Q: What does MGGAC give for the (100) surface of InGaS2 (C2/c) (11.7 Å film)?
A: The E_vac − E_CBM is 4.84 eV.

Q: What does GGA-PBEsol give for MgCdZn2S4 (I-42m)?
A: The Debye temperature from elastic constants is 301.9 K.

Q: What does WC give for Nb5 Te4 (No. 87)?
A: The average DOS within approximately ±0.4 eV of the Fermi level is 0.635 states/eV per atom.

Q: What does MS0 give for the (110) surface of Rh5Pt (P4/mmm) (5.7 Å film)?
A: The E_vac − EF is 5.12 eV.

Q: What does optB88-vdW give for an isolated sheet of Hf2 S3 Se1 (No. 6) (2 layers) (remark: doubtful)?
A: The E_vac − E_CBM is 5.32 eV.

Task: estimate the HSE06 result for an In substitutional on Hg (In_Hg) in Ag1 Al1 Hg2 Te4 (No. 121) (6.25% In).
Answer: calculated largest spacing between adjacent energy levels near the Fermi level 0.844 eV and calculated ε(lowest unoccupied) − ε(highest occupied) 0.000 eV

Task: estimate the GW (G₀W₀@PBE) result for a sheet of InAlS2Se (Cmc21) (2 layers).
Answer: calculated Eg^dir 3.254 eV

Q: What does HSE06 give for a (11-20)-oriented Co1 Ge4 Pt1 surface (No. 166) (6.1 Å film) (remark: doubtful: it includes the strain energy of another functional's geometry)?
A: The surface energy per unit area is 1.13 J/m².

Q: What does rVV10 give for the (110) surface of UAu2Al2 (Cmme) (4.3 Å film) (remark: not the ground state; doubtful: differences from other cells or methods may come from unequal k-meshes, smearings or other settings)?
A: The largest atomic spin magnetic moment is 2.463 Bohr magnetons.

Task: estimate the SCAN+rVV10 result for the (10-11) surface of Ba2SeH2 (P-3m1) (10.4 Å film).
Answer: calculated Eg^dir 2.613 eV

Task: estimate the GGA-PBEsol result for Al4 Ga4 Mg5 (No. 87).
Answer: ΔHf -0.09 eV atom⁻¹

Q: What does HSE06 give for a (100)-oriented As2 Ga4 N1 Sb1 surface (No. 121) (8.3 Å film) (remark: doubtful: the cells may differ in a second way, such as a distortion that only some of them made, so their differences needn't come from the stated change)?
A: The E_vac − EF is 4.48 eV.

Task: estimate the HSEsol result for a Ni substitutional on Ga (Ni_Ga) in D03 Fe₃Ga (No. 225) (25% Ni).
Answer: average DOS within approximately ±0.4 eV of the Fermi level 0.352 states/eV per atom, spin polarization ratio near the Fermi energy -35.34 %, total magnetic moment per cell 35.93 Bohr magnetons and largest atomic spin magnetic moment 3.168 Bohr magnetons

Task: estimate the HSE06 result for Hf11 N16 Ti1 (No. 6).
Answer: average volume per atom 11.9 Å³ per atom

Q: What does HISS give for a (111)-oriented film of V (about 8 Å thick, with Ta for the outermost V)?
A: The E_vac − EF is 3.14 eV.

Task: estimate the r²SCAN result for a (010)-oriented Ni3 Pt1 Si4 surface (No. 11) (3.4 Å film).
Answer: E_vac − EF 4.95 eV